{"formula": "2H-WSe2 (P63/mmc) doped on the W site to V/(V + W) = 12.5% (2.0×10²¹ cm⁻³)", "case": "layered bulk, neutral dopants in a periodic supercell, undoped r2SCAN+rVV10 lattice parameters, without SOC", "xc": "TASK on r2SCAN+rVV10 geometries", "remark": "not checked against measurements", "mean energy of the majority-spin V d level in the valence band (above the valence band edge) [eV]": -0.94, "bottom of the majority-spin V d level in the valence band (above the valence band edge) [eV]": -1.24, "top of the majority-spin V d level in the valence band (above the valence band edge) [eV]": -0.35, "filling of the majority-spin V d level in the valence band [%]": 99, "share on V of the majority-spin V d level in the valence band [%]": 34}